Calculations on LuAlF6 (Pn-3) with r2SCAN, of the electrons alone, at long wavelengths yield a refraction index of 1.397 and a refractive index anisotropy (Δn) of 0.000.
Calculations on Na11Li(PO4)4 (P-421c) with r2SCAN, of the electrons alone, at long wavelengths yield a refraction index of 1.516 and a refractive index anisotropy (Δn) of 0.005.
With r2SCAN, of the electrons alone, at long wavelengths, we obtain for Ac2MgO4 (I4/mmm) a refraction index of 2.065 and a refractive index anisotropy (Δn) of 0.046.
With r2SCAN, of the electrons alone, at long wavelengths, we obtain for NaBa2Nb3O10 (I-4m2) a refraction index of 2.071 and a refractive index anisotropy (Δn) of 0.241.
Calculations on KNO3 (Pmmn) with r2SCAN, of the electrons alone, at long wavelengths yield a refraction index of 1.522 and a refractive index anisotropy (Δn) of 0.215. In the lab, KNO3 (Pnma) shows a refractive index of 1.335 (at 589 nm, lower of two listed indices). In the lab, KNO3 (niter, Pnma) shows a size of the birefringence of 0.172 (single crystal, at 589 nm).
Calculations on wolframite-type ScNbO4 (P2/c) with PBEsol, of the electrons alone, at long wavelengths yield a refraction index of 2.339 and a refractive index anisotropy (Δn) of 0.131.
Calculations on Cs2AgGaF6 (Fm-3m) with r2SCAN, of the electrons alone, at long wavelengths yield a refraction index of 1.590 and a refractive index anisotropy (Δn) of 0.000.
Calculations on Nd2TiO3S2 (Immm) with r2SCAN, of the electrons alone, at long wavelengths yield a refraction index of 2.806 and a refractive index anisotropy (Δn) of 0.479.